Simulation summary

compound, system, method, remark, stable charge state with the Fermi level at the VBM of monoclinic HfO2 [e], q_stable (E_F at CBM of m-HfO2) [e]
V_O–H complex near the m-HfO2(001)/a-SiO2 interface, "defect depth 5.9 Å from interface 1, host m-HfO2", TASK, one site in one model; shallow levels aren't counted; the passivant doesn't stay bonded at the defect; includes a wider rearrangement of the stack; its depth differs with its charge, 3, -1